First-principles data

Calculations on a Mo substitutional on C (Mo_C) in 4H-SiC (4H polytype, hexagonal (h) C site, neutral, Mo relaxed off the site, like an interstitial beside a vacancy, 1e20 defects/cm³, averaged over directions) with HSE06 (partly with r2SCAN force constants) + T-matrix and Boltzmann transport (remark: the same calculation in r2SCAN missed its lab check; from a small supercell, whose images affect the defect strongly) yield a lattice thermal conductivity κL at 200 K of 229 W m⁻¹ K⁻¹, a lattice thermal conductivity κL at 400 K of 110 W m⁻¹ K⁻¹ and a lattice thermal conductivity κL at 600 K of 77.9 W m⁻¹ K⁻¹.
With HSE06, we obtain for an oxygen divacancy (V_O–V_O) in rhombohedral AlLaO3 in R-3c (in its lowest form at each charge) (remark: not checked against measurements) a trap level Et − Ev (0/+) of 3.94 eV.